Computed values

LuCsTe2 [P6_3/mmc, #194] was studied in GGA-PBEsol, where its ΔHf equals -1.32 eV per atom. Within r2SCAN+SOC, ZnMg5 [Amm2, #38] is found to have a ΔHf of 0.01 eV per atom. Within GGA-PBEsol, TlLa2NaS4 [P2/m, #10] is found to have a ΔHf of -1.67 eV per atom. Al6PtNiRh4 [P4/mmm, #123] was studied in PET-OMat-S (machine-learned potential), where its ΔHf equals -0.97 eV per atom. Within PET-OMat-S (machine-learned potential), Ni2Nb [Fd-3m, #227] is found to have a ΔHf of -0.18 eV per atom. Co6TiGe6 [P6/mmm, #191] was studied in PET-OMat-S (machine-learned potential), where its ΔHf equals -0.29 eV per atom. PbRb2Se2O8 [R-3m, #166] was studied in revTPSS, where its ΔHf equals -1.19 eV per atom. Within PET-OMat-S (machine-learned potential), Cu5Co2 [R-3m, #166] is found to have a ΔHf of 0.04 eV per atom. Ge3Se [Cmcm, #63] was studied in GGA-PBEsol, where its ΔHf equals 0.14 eV per atom. Au2AlGaO4 [R-3m] was studied in MACE-MPA-0+D3(BJ) (machine-learned potential), where its ΔHf equals -1.68 eV per atom. SnIn2Au4Ca [R-3m, #166] was studied in BLYP (remark: doubtful: it includes the strain energy of another functional's geometry), where its ΔHf equals -0.29 eV per atom. Hg3BeTeS3 [Amm2, #38] was studied in SCAN, where its ΔHf equals -0.32 eV per atom.